{"compound": "trigonal S1 Se3 Ta1 W1", "space_group": "P3m1, trigonal", "system": "Ga_W defect (next to 6 Se), 1 in 6", "method": "r2SCAN+D3(BJ)", "lattice parameter a [Å]": 3.369, "lattice parameter c [Å]": 25.58, "mean distance between the dopant and its 6 nearest neighbours [Å]": 2.628, "volume change per atom [%]": 1.549}
{"compound": "perovskite CaSnO3", "method": "r2SCAN meta-GGA", "lattice parameter a [Å]": 5.684, "b [Å]": 7.894, "lattice parameter c [Å]": 5.513, "experiment": "a = 3.93 Å (E2_1 (perovskite type), on the paper's own axes)"}
{"compound": "tetragonal Ag1 Ga4 Y2 Zn3", "space_group": "P-4m2, tetragonal", "system": "In_Zn defect (4-fold site), 1 in 12", "method": "r2SCAN meta-GGA", "lattice parameter a [Å]": 4.141, "lattice parameter c [Å]": 10.82, "mean distance between the dopant and its 4 nearest neighbours [Å]": 2.703, "volume change per atom [%]": 1.175}
{"compound": "monoclinic Au2 Ca3 Ga7", "space_group": "C2/m, monoclinic", "method": "DFT (PBEsol)", "lattice parameter a [Å]": 9.592, "b [Å]": 5.536, "lattice parameter c [Å]": 9.293}
{"compound": "orthorhombic Ge3 In2 N8 Zn3", "space_group": "Cmm2, orthorhombic", "method": "r2SCAN meta-GGA", "lattice parameter a [Å]": 6.514, "b [Å]": 6.596, "lattice parameter c [Å]": 9.375}
{"compound": "Gd1 I1 S1", "system": "Cl_S defect in a sheet, 1 in 12", "method": "DFT (PBEsol)", "lattice parameter a [Å]": 4.205, "b [Å]": 5.336, "thickness d from the bottommost to the topmost atom [Å]": 6.760, "mean distance between the dopant and its 4 nearest neighbours [Å]": 2.852, "relative change in area per atom [%]": 0.614}
{"compound": "orthorhombic Cd6 S7 Zn1", "space_group": "F222, orthorhombic", "system": "Hg_Cd defect (site 1 of 3), 1 in 12", "method": "r2SCAN meta-GGA", "lattice parameter a [Å]": 5.789, "b [Å]": 5.791, "lattice parameter c [Å]": 40.96, "mean distance between the dopant and its 4 nearest neighbours [Å]": 2.562, "volume change per atom [%]": 0.180}
{"compound": "trigonal ordered Ba0.5Ca0.5ZnGa", "space_group": "P-3m1, trigonal", "system": "Cd_Ga defect, 1 in 8", "method": "r2SCAN meta-GGA", "lattice parameter a [Å]": 4.605, "lattice parameter c [Å]": 8.025, "mean distance between the dopant and its 3 nearest neighbours [Å]": 2.754, "volume change per atom [%]": 1.411}
{"compound": "TiNi4Cu3", "space_group": "I4/mmm", "method": "r2SCAN meta-GGA", "lattice parameter a [Å]": 3.656, "lattice parameter c [Å]": 13.56, "density [g/cc]": 8.671, "average nearest-neighbour interatomic distance [Å]": 2.478, "shortest interatomic distance [Å]": 2.471}
{"compound": "Ba2Cu3O5", "space_group": "Cmmm", "method": "r2SCAN meta-GGA", "lattice parameter a [Å]": 3.980, "b [Å]": 19.45, "lattice parameter c [Å]": 3.858, "density [g/cc]": 6.062, "average nearest-neighbour interatomic distance [Å]": 2.076, "shortest interatomic distance [Å]": 1.869}
{"compound": "Ta3WS6Se2", "space_group": "Imm2", "method": "r2SCAN+D3(BJ)", "lattice parameter a [Å]": 3.317, "b [Å]": 24.62, "lattice parameter c [Å]": 5.741}
{"compound": "rhombohedral Al3 Ni1 Ta2", "space_group": "R-3m, rhombohedral", "system": "Au_Ni defect, 1 in 4", "method": "r2SCAN meta-GGA", "lattice parameter a [Å]": 5.102, "lattice parameter c [Å]": 11.90, "mean distance between the dopant and its 6 nearest neighbours [Å]": 2.560, "volume change per atom [%]": 2.002}
{"compound": "rhombohedral Gd1 S2 Tl1", "space_group": "R-3m, rhombohedral", "system": "P_S defect, 12.5% P", "method": "DFT (PBEsol)", "lattice parameter a [Å]": 4.017, "lattice parameter c [Å]": 21.73, "mean distance between the dopant and its 3 nearest neighbours [Å]": 2.819, "volume change per atom [%]": -0.984}
{"compound": "Cs2NbCl4I2", "space_group": "I4/mmm", "method": "r2SCAN meta-GGA", "lattice parameter a [Å]": 7.870, "lattice parameter c [Å]": 10.43}
{"compound": "tetragonal Te1 Ti2", "space_group": "I4/mmm, tetragonal", "system": "Pb_Ti defect, 1 in 18", "method": "r2SCAN meta-GGA", "lattice parameter a [Å]": 3.571, "lattice parameter c [Å]": 8.872, "mean distance between the dopant and its 10 nearest neighbours [Å]": 3.018, "volume change per atom [%]": 3.340}
{"compound": "Li2AgMnCl6", "space_group": "P1", "system": "Se substituting for Cl (site 5 of 6), 5.56% Se", "method": "r2SCAN meta-GGA", "remark": "doubtful", "lattice parameter a [Å]": 6.297, "b [Å]": 6.367, "lattice parameter c [Å]": 6.840, "mean distance between the dopant and its 4 nearest neighbours [Å]": 2.635, "volume change per atom [%]": 0.452}